Calculated properties

| compound | space group | case | theory | valence band maximum below the vacuum level [eV] |
|---|---|---|---|---|
| (010) Mg2STe surface | Cm | 4.3 Å thick | HSE06 | 6.63 |